First-principles data

formula  case  functional  remark  ⁸⁹Y HFC principal value (smallest in magnitude) [MHz]  intermediate-magnitude principal value of the ⁸⁹Y hyperfine tensor [MHz]  ⁸⁹Y hyperfine A-tensor eigenvalue of largest magnitude [MHz]
cubic Y2O3  complex formed by a Hf dopant on an Y site and a N dopant on an O site (Hf_Y–N_O), charge -1, spin 1/2, on the Y site with 6 O at a mean 2.28 Å, about C1 symmetry, nucleus: Y with 6 O at 2.24 to 2.36 Å, 3.8 Å from the atom with the most spin  HSE  hardly checked against measurements for such a metal; the orbital term is left out, and may be large; the isotropic part lacks core polarization  -24.4  -25.6  -34.5